Crystal	Space group	Case	Theory	Theoretical VBM–CBM gap [eV]
orthorhombic MgB2C2	Pnnm	sheared by +5.4% between the [010] and [001] axes	DFT-PBEsol	1.2
orthorhombic Pd3HgO6	Cmmm	lattice parameters set to Pd3ZnO6 values	DFT-PBEsol	0.0
Ca4N2BrI	R-3m	-	DFT-PBEsol	2.2
rhombohedral LiH	R3m	-3% biaxial strain parallel to (0001)	DFT-HSE06	4.2